## As₃SbSeTe₅ (space group Cm, no. 8)
PBE results
atomic volume: 30 A^3/atom

## KAg4In6 (space group P-6m2)
LDA results
elastic constant C33: 97.68 GPa
elastic constant C44: 25.08 GPa
Poisson's ratio from the Hill-averaged bulk and shear moduli: 0.360
polycrystalline P-wave velocity: 3.382 km s⁻¹
shear sound speed (polycrystalline): 1.581 km s⁻¹
θD^el: 188.2 K